HSE predicts that Zr on Si's site in alpha-quartz SiO2 [P3221] (charge -1, spin 1/2, about C2 symmetry) (remark: a lower, rearranged state exists) has a net spin on all the O atoms of 0.33 electrons, a net spin on all the Si atoms of 0.03 electrons and a net spin on all the Zr atoms of 0.64 electrons.
transition-state theory on optB88-vdW//r2SCAN+rVV10 gives the reaction [C4H9S]* + Ru(EtCp)(NC4H4) → EtCp* + [C4H9S]Ru(NC4H4) (Ru(EtCp)(NC4H4) = (ethylcyclopentadienyl)(pyrrolyl)ruthenium) at a full inhibitor layer of butanethiol (bound by BuSH → C4H9S* + ½ H2; 5.7 per nm²) on clean Ru(0001) (1.57 nm² surface unit cell, gas-phase pressure of 10 Pa) (remark: not checked against measurements; a structure isn't fully relaxed; an inhibitor lifts off the surface, over an unknown barrier; from a constrained structure, not a true saddle; its electronic state is in doubt; with estimated vibrations) a log10 of the rate constant of the reaction from the adsorbed state in s⁻¹ (250 °C) of -44.7.
optB88-vdW//rev-vdW-DF2 predicts that the reaction SiClCH3* → SiCH3* + Cl* on Si-terminated tetragonal MoSi2(112) (remark: not checked against measurements; the surface itself rearranges) has a reaction energy (each species adsorbed separately) of -0.21 eV.
HISS gives amorphous Ga2O3 with an O vacancy (180-atom supercell, sample 4, E_F at the CBM, referenced to ½O2) (remark: a learned potential made the glass; not checked against measurements; corrected for the glass's own relaxation) a formation energy at the most stable site (charge +2) of 4.95 eV.
DLPNO-CCSD(T)/CBS//B3LYP-D4 plus ωB97M-V/SMD solvation with no outer waters predicts that the reaction [MoO4]²⁻ + C3H6O3 ⇌ [MoO3(C3H4O3)]²⁻ + H2O in aqueous solution (ligand, in any protonation state: L-lactate) (remark: not checked against measurements, and ωB97M-V/SMD's mean absolute error on binding constants is 8.1 log units) has a log10 of the equilibrium constant at 25 °C of 7.5.
HSE06 ΔSCF on r2SCAN+rVV10 geometries predicts that a surface Zn atom (bonded to 4 O; 1.3 Å below the adsorbate-free surface's top heavy atom; one of 2 alike) beside the adsorbed product of the step O-ZnEt* + O3 → O-Zn(OOOEt)* (earlier: ZnEt2 binds at O-H and loses Et as C2H6) on hydroxylated wurtzite ZnO(0001), with 5.6 bridging OH per nm² (coverage 0.92 per nm²) (remark: its lab check passed, but had no case like this; the slab has an unscreened polarization field; the slab's own field lowers the top's lines by roughly 0.2 eV against the substrate's; its calibration, in a metal, may not carry over; the product may have lower forms) has a core-level Zn 2p3/2 binding energy (from the vacuum level of the adsorbate-free surface, calibrated to one measured line) of 1024.54 eV.
rev-vdW-DF2 gives Au_6 cluster on uncovered β-Si3N4(0001) (before reaction with the surface) (remark: the same calculation in r2SCAN+rVV10 missed its lab check; the surface is metastable, as it has a lower form; the flat form isn't level) an energy of the heaped or upright form less the flat-lying form of -0.17 eV.
rev-vdW-DF2 on r2SCAN+rVV10 geometries gives single Cu atom on freestanding pristine monolayer 1T-PtSe2 (remark: not checked against measurements) a barrier to pass through the sheet from where it lands of 1.26 eV and a barrier to pass through the sheet from its deepest site of 1.28 eV.
r²SCAN predicts that an O atom (bonded to 1 In and 3 Zn; 3.49 Å from the defect) at interstitial H (charge -1; as a hydroxyl; nearest metals Zn at 2.4 Å, Zn at 2.4 Å, Zn at 2.5 Å, In at 2.7 Å and Ga at 2.8 Å) in a-InGaZnO4 (remark: such values missed their lab check; a learned potential made the glass; metals trap two of the electrons, and in HSE06 such forms are almost never as stable as charge +1; includes a lasting rearrangement of the glass) has a quadrupole coupling C_Q of ¹⁷O of 2.10 MHz and a field-gradient asymmetry η of 0.56.
r²SCAN predicts that a Zn atom (bonded to 4 O; 3.92 Å from the defect) at an O vacancy holding two H (charge 0; as two H on metals; the missing O was bonded to 4 In; nearest metals In at 2.3 Å, In at 2.6 Å, In at 2.6 Å, In at 2.8 Å and Zn at 3.0 Å) in amorphous In-Zn-O with In:Zn = 1:2 (remark: not checked against measurements; a learned potential made the glass; with the core hole its sign may differ) has an initial-state Zn 1s binding-energy shift (relative to its element's mean in the defect-free film) of 0.04 eV and an initial-state Zn 1s binding-energy shift (relative to the same atom without the defect) of -0.22 eV.
ωB97M-V//ωB97X-D3(BJ) gives the gas-phase dissociation Al(iPr)⁺ → Al⁺ + iPr (remark: not checked against measurements) a dissociation energy at 0 K of 1.13 eV.
r2SCAN-D4//ωB97X-D3(BJ) gives gaseous Zr(SH)4 (name: tetrakis(sulfanyl)zirconium) (remark: not checked against measurements) a vertical ionization energy of 9.23 eV, an adiabatic ionization energy of 8.86 eV, a vertical electron affinity of 0.95 eV, an adiabatic electron affinity of 1.55 eV and an anion vertical detachment energy of 1.84 eV.
r2SCAN+rVV10 + harmonic transition-state theory on rescaled rev-vdW-DF2 geometries and vibrations predicts that outward diffusion of O at the Cu(110) surface (1.8 O atoms/nm², from its most stable site up to 2.15 Å deep to that on the surface) has a log10 of the rate constant in s⁻¹ (200 °C) of 8.0, a log10 of the rate constant in s⁻¹ (300 °C) of 8.8 and a log10 of the rate constant in s⁻¹ (400 °C) of 9.5.
B3LYP-D4/C-PCM with no outer waters gives the aqueous species VO(OH)(H2O)4²⁺ (singlet state, octahedral geometry) a highest harmonic wavenumber of 3815 cm-1.
CCSD(T)//ωB97X-D3(BJ) predicts that gaseous SiH3F (name: fluorosilane) has a vertical ionization energy of 12.86 eV.
detailed balance with unit sticking on RPBE//rev-vdW-DF2 predicts that the SiH3F adsorbate on Mo(111) (remark: the same calculation in rev-vdW-DF2 missed its lab check on binding energies; some starts fell apart, so it may be short-lived) has a log10 of the desorption rate constant in s⁻¹ (200 °C) of 6.2, a log10 of the desorption rate constant in s⁻¹ (300 °C) of 7.9 and a log10 of the desorption rate constant in s⁻¹ (400 °C) of 9.1.